{"formula": "amorphous indium-zinc oxide (1:1 In:Zn)", "case": "Zn atom (neighbours O at 1.86, 2.00, 2.02 and 2.05 Å; nearest metal Zn at 3.01 Å), defect-free, quenched sample 1", "xc": "r2SCAN", "remark": "not checked against measurements; a learned potential made the glass", "initial-state zinc 1s core-electron binding energy minus its mean value in the film without defects [eV]": -0.29}
{"formula": "Cu", "sg": "Fm-3m", "case": "interstitial O, most stable site, O next to 6 Cu", "xc": "r2SCAN", "O Bader charge [e]": -1.13, "volume of the O atom's Bader basin [Å^3]": 8.2}
{"formula": "6-cation-layer unsupported (100) slab of anatase TiO2 (space group I41/amd)", "case": "bare", "xc": "r2SCAN+rVV10", "remark": "not checked against measurements", "average bond length in cation layer 1 from the surface (averaged over both surfaces) [Å]": 1.881, "average bond length in cation layer 2 from the surface (averaged over both surfaces) [Å]": 1.948, "average bond length in cation layer 3 from the surface (averaged over both surfaces) [Å]": 1.940}
{"formula": "vacuum-separated Hf0.5Zr0.5O2 (111) slab containing 5 cation planes and constructed from the non-centrosymmetric orthorhombic structure (space group Pca2_1)", "case": "polar axis c, Hf and Zr in alternate planes, with 2 × (OH⁻ added on the positive face and H⁺ added on the negative face) per 45 Å² cell", "xc": "r2SCAN+rVV10", "remark": "not checked against measurements; includes the effect of the field from its faces' net charge; it may have no barrier to the lower form; only metastable", "surface excess stress per side of the slab, parallel to the 7.14 Å cell axis (negative if compressive) [N/m]": 3.58, "excess stress per surface transverse to the 7.14 Å cell edge (positive values tensile) [N/m]": 3.19, "magnitude of the shear component of the excess stress per face along the 7.14 Å axis [N/m]": 1.27}
{"formula": "otherwise adsorbate-free Si(001)-2×1 at +1.5% in-plane strain", "case": "reaction Cl* + H* → HCl(g) (recombinative desorption) at neighbouring atoms of two dimers in one row (Si-Cl and Si-H), 2.44 nm² cell", "xc": "HSE06-D3(BJ)//r2SCAN+rVV10", "remark": "not checked against measurements", "overall reaction energy, products separated [eV]": 2.73}
{"formula": "reaction in which H2O2 in water oxidizes the silicon–germanium bond of the SiGe model cluster SiHF2-GeH3", "case": "3 further explicit waters, etchant at 1 mol/L, multistep oxidation", "xc": "ωB97M-V/SMD//B3LYP-D4", "remark": "this method missed its lab check; the change with temperature is unreliable; ωB97M-V's barriers for Ge and SiGe are far above those from measured etch rates", "maximum Gibbs energy rise from the reactants or any minimum to a later transition state at 80 °C [kJ/mol]": 72.7, "log10 of the per-bond transition state theory rate in s⁻¹ at 80 °C in 1 M etchant": 2.1}
{"formula": "GaN", "case": "Sb(Ga), charge +1, spin 1/2, about C3v symmetry", "xc": "PBEsol on HSE06 geometries", "total net spin on gallium atoms [electrons]": 0.09, "total net spin on nitrogen atoms [electrons]": 0.72, "total net spin on antimony atoms [electrons]": 0.18}
{"formula": "the reactant complex of the gas-phase insertion RhCl(CO)2 + SiCl2 → Rh(SiCl3)(CO)2", "case": "singlet", "xc": "PBE0-D3(BJ)//ωB97X-D3(BJ)", "remark": "not checked against measurements", "enthalpy change from the free reactants at 298 K [kJ/mol]": -142.8}
{"formula": "gaseous aniline", "case": "C atom (bonded to N and 2 C), isolated molecule", "xc": "r2SCAN on r2SCAN+rVV10 geometries", "Q_Bader of C (ground state) [e]": 0.23, "Bader charge of C with the core hole (hole charge included) [e]": -0.84}
{"formula": "aqueous [ZrF(OH)2(H2O)4]⁺", "case": "pentagonal bipyramidal, singlet", "xc": "ωB97M-V/SMD//B3LYP-D4 with no outer waters", "highest occupied orbital eigenvalue εH [eV]": -11.086, "orbital energy of the possibly diffuse LUMO [eV]": 0.433, "gas-to-solution transfer energy (continuum solvent model) [kJ/mol]": -390.3, "total dipole moment (COM origin) [D]": 12.81}
{"formula": "gas-phase reaction Ru(tmm)(CO)2 + SiH3NHSiH3 → RuH(N(SiH3)2)(tmm)(CO)2", "case": "second reactant: a molecular model of an imide bridge; surface modeled: silicon nitride; tmm: trimethylenemethane", "xc": "ωB97X-D3(BJ)", "activation entropy ΔS‡ at 298 K and 1 bar for the singlet pathway from isolated reactants [J/(mol K)]": -197.7, "ΔE_ZPE (singlet TS minus separated reactants) [kJ/mol]": -4.7}
{"formula": "ZnInGaO4", "sg": "R3m", "case": "vacancy on O's site, ordered model, (1 Ga + 3 In)-coordinated O site, charge +2, no free-carrier scattering, 1e20 defects/cm³, 300 K, relaxation-time approximation", "xc": "HSE06 (partly with r2SCAN force constants) + T-matrix and Boltzmann transport", "remark": "the same calculation in r2SCAN missed its lab check on dopants that give free carriers; the defect's scattering is probably a little low; the real, disordered material conducts heat much less well; a lower structure may have been missed; this charge state may not be the stable one", "upper cutoff frequency for 50% of the cumulative phonon thermal conductivity [THz]": 1.5, "cutoff phonon mean free path for 50% accumulation of κ_lat [nm]": 230}
{"formula": "gas-phase dissociation SiMeI2 → SiI2 + CH3", "xc": "ωB97M-V//ωB97X-D3(BJ)", "remark": "not checked against measurements", "0 K bond dissociation energy [eV]": 2.04}
{"formula": "ferroelectric t-PbTiO3(001) (P4mm) between (001)-oriented platinum plates with no voltage across them", "case": "25 cation planes thick, ending in PbO, fcc Pt strained to fit the film, abrupt single-domain model", "xc": "TASK on r2SCAN+rVV10 geometries", "remark": "the same calculation in HSE06 missed its lab check", "EC − EF at the interface that the polarisation points away from [eV]": 1.55, "Schottky barrier for electrons ΦBn (P toward the contact) [eV]": 1.10, "hole Schottky barrier height with polarization pointing away from the interface [eV]": 1.00, "hole barrier height for polarization directed toward the interface [eV]": 1.45}
{"formula": "gaseous NiOF", "case": "name: fluorooxonickel", "xc": "ωB97X-D3(BJ)", "Ni Hirshfeld charge [e]": 0.58, "O Hirshfeld charge [e]": -0.24, "F Hirshfeld charge [e]": -0.34, "spin population (Hirshfeld) of the nickel atom": 1.80, "spin population (Hirshfeld) of the oxygen atom": 1.09, "spin population (Hirshfeld) of the fluorine atom": 0.11}
{"formula": "C", "sg": "No. 227", "case": "Cl(C), charge -1, spin 1, about C2v symmetry, nucleus: C with 4 C at 1.53 to 1.59 Å, 3.7 Å from the atom with the most spin, mean of 2 alike", "xc": "PBEsol on HSE06 geometries", "isotropic ¹³C hyperfine coupling constant [MHz]": 18.3, "anisotropic ¹³C HFC A_aniso (A∥ = A_iso + 2A_aniso) [MHz]": 0.52, "integrated spin magnetization in the atom's Voronoi volume [electrons]": 0.015}